{"formula": "amorphous form of InGaZnO4", "case": "O atom (bonded to 2 In and 2 Zn; 2.61 Å from the defect) at an O vacancy holding one H (charge +1; as H on metal; the missing O was bonded to 1 In and 2 Ga; nearest metals Ga at 1.9 Å, Ga at 2.1 Å, In at 2.3 Å, Zn at 2.8 Å and Zn at 3.1 Å)", "xc": "HSE06 on r2SCAN geometries", "remark": "such values missed their lab check; a learned potential made the glass; includes a lasting rearrangement of the glass", "C_Q(¹⁷O) [MHz]": -2.06}